First-principles data

With DFT-HSE06, we obtain for the (110) surface of Mg3Ta2O8 (space group C2/c) (ending in 2 O over Mg, from the bulk band edges) an electron affinity of 2.03 eV. Calculations on Y$_3$Zr$_3$CuTe$_2$ (0001) (space group P$\bar{6}$2m, No. 189) (top layer Y$_3$Cu, then Zr$_3$Te$_2$) with DFT-r2SCAN yield a work function of 3.13 eV. Calculations on tin on the zirconium site in baddeleyite (zirconium oxide) (in the growth environment that most promotes this defect) with r2SCAN with HSE06 band edges (remark: further charges may be stable) yield a formation energy with Fermi level at valence band top (charge 0) of 0.65 eV, a formation energy with Fermi level at valence band top (charge -1) of 5.23 eV and a formation energy with Fermi level at valence band top (charge -2) of 9.41 eV. With DFT-r2SCAN, we obtain for a neutral Ca vacancy in Ca3N2 (space group Ia-3) (Ca-rich) a unrelaxed formation energy of 5.84 eV and a change of net moment of 2 μB. Calculations on a disordered solid solution of Co$_2$Fe$_{0.75}$Zr$_{0.25}$Al (space group Fm$\bar{3}$m, No. 225) with DFT-r2SCAN yield a volume of 12.0 Å³ per atom. With DD-RSH-CAM, we obtain for a lithium-on-lanthanum antisite defect in Li$_5$La$_5$Si$_4$N$_{12}$ (space group P$\bar{4}$b2, No. 117) (2d site at (0, 0.5, 0.5)) a transition level above valence band (+3/+2) of 0.39 eV, a transition level below conduction band (+3/+2) of 3.61 eV, a transition level above valence band (+2/+1) of 0.94 eV, a transition level below conduction band (+2/+1) of 3.05 eV, a transition level above valence band (+1/-1) of 1.07 eV and a transition level below conduction band (+1/-1) of 2.92 eV. With DFT-HSE06, we obtain for the (20-1) surface of Si2Te3S (space group Cm) (ending in Te over S, from the bulk band edges) an ionization energy of 5.66 eV. With DFT-r2SCAN, we obtain for a neutral missing oxygen atom in silver zinc phosphate (space group P2$_1$/c, No. 14) (4e site (0.48, 0.54, 0.72), under O-rich conditions) a unrelaxed formation energy of 4.91 eV and a change of net moment of 0.0 μB.